* Ag$_{3}$PSe$_{4}$ [Pmn2$_{1}$, no. 31], Au-on-Ag substitution (site 1 of 2), x_Au = 8.33%: DD-PBE0 calculated widest DOS gap near the Fermi level E$_{F}$ 1.137 eV, calculated electronic gap between occupied and empty levels 1.137 eV
* GdFe$_{2}$B$_{2}$ [I4/mmm, no. 139]: PBEsol+DMFT maximum long-time d-shell magnetic moment in the paramagnetic phase 0.440 μ_B, max. instantaneous d moment 1.746 μ_B, quasiparticle mass renormalization 1.554
* Mo$_{3}$Rh$_{5}$ [Amm2, no. 38], neutral Rh monovacancy (site 1 of 3), 32 atoms per supercell: HSE06 hybrid DFT N(E) within ~0.4 eV of E$_{F}$ 0.629 states/eV per atom
* Ni$_{3}$Sn$_{2}$Sb$_{2}$ [P1, no. 1], neutral Ni-on-Sb antisite (5-fold site), 35 atoms per supercell: HSE06 hybrid DFT N(E) within ~0.4 eV of E$_{F}$ 0.318 states/eV per atom
* In$_{4}$Al$_{3}$P$_{7}$ [R3m, no. 160], neutral O interstitial, 42-atom supercell, elemental reference states: HSE06 hybrid DFT (remark: doubtful: it includes the strain energy of another functional's geometry) energy of formation -2.40 eV
* Ge$_{5}$Si$_{9}$C$_{2}$ [Pmm2, no. 25], neutral Cu interstitial, 32 atoms per supercell: r2SCAN meta-GGA maximum change in position of a host atom 0.163 angstrom
* ScGaN2 [R-3m]: r2SCAN meta-GGA calculated E$_{g}$^dir 3.301 eV
* Mo$_{2}$C [R-3m, no. 166]: r2SCAN+SOC calculated E$_{gap}$ 0.00 eV [experimental value: MoC0.5 (alloy, β, hexagonal, P63/mmc): band gap 0 eV (a metal, no gap)]
* Pb$_{2}$Cd$_{2}$SnSe$_{5}$ [R-3m, no. 166], (010) face, 8.4 Å thick film: r2SCAN meta-GGA EA 3.64 eV
* Sc$_{2}$VC$_{2}$ [C2/c, no. 15], (110) face, 9.1 Å thick film: HSE06 hybrid DFT (remark: doubtful: it includes the strain energy of another functional's geometry) surface formation energy 2.36 J/m^2
* La$_{3}$PdPt$_{3}$Ga$_{4}$ [Imm2, no. 44]: DFT (PBEsol) polycrystalline P-wave velocity 3.653 km s⁻¹, shear sound speed (polycrystalline) 1.565 km s⁻¹, θ$_{D}$^el 191.8 K
* Hf$_{2}$Zr$_{2}$CN [Cmmm, no. 65], (100) face, 15.1 Å thick film: DFT (PBEsol) N(E) within ~0.2 eV of E$_{F}$ 0.637 states/eV per atom